DFT results

Task: estimate the DFT-PBEsol result for Cd substituting for Ga in InGaAl2O6 [R3] (1 in 4).
Answer: substitution energy 4.1 eV

Task: estimate the DFT-PBE result for Mn_Si in silicon-II (1/32 substitution).
Answer: substitution energy 0.3 eV

Task: estimate the LAK result for P_O (2-fold site) in BiSi2NbO8 [I-4m2] (1/24 substitution) (remark: doubtful: it includes the strain energy of another functional's geometry).
Answer: substitution energy 6.8 eV

Q: What does PET-OMat-S+D3(BJ) (machine-learned potential) give for Ga_Al in layered hexagonal aluminum nitride (1/16 substitution)?
A: The substitution energy is 2.4 eV.

Task: estimate the SevenNet-0 (machine-learned potential) result for Br_Cl in LuBi2O4Cl [P4/mmm] (1/4 substitution).
Answer: substitution energy 0.3 eV

Task: estimate the PBE+D3(BJ) result for Al_Zn (site 1 of 2) in MgZnO2 [P3m1] (1/8 substitution) (remark: doubtful: it includes the strain energy of another functional's geometry).
Answer: substitution energy -2.2 eV

Task: estimate the PET-OMAD-S (machine-learned potential) result for Sr_K in KHg2 [Imma] (1/8 substitution).
Answer: substitution energy -0.7 eV

Task: estimate the MACE-MPA-0 (machine-learned potential) result for Si_N (next to 6 Sc) in Sc3AlN4 [Pm-3m] (1/16 substitution).
Answer: substitution energy 7.2 eV

Q: What does DFT-PBEsol give for Zr_Y in YScIn2N4 [R3m] (1/4 substitution)?
A: The substitution energy is -0.1 eV.

Task: estimate the PET-OMat-S+D3(BJ) (machine-learned potential) result for N_S in In4TeSe2S [P3m1] (1/4 substitution).
Answer: substitution energy 2.7 eV

Q: What does PET-MAD-S 1.6 (machine-learned potential) give for Sb_Te (3-fold site) in GeBi2Te4 [R-3m] (1/16 substitution) (remark: doubtful: it includes the strain energy of another functional's geometry)?
A: The substitution energy is 0.7 eV.

Q: What does DFT-r2SCAN give for Fe_Ni in NbNiSi [F-43m] (1/8 substitution)?
A: The substitution energy is -0.7 eV.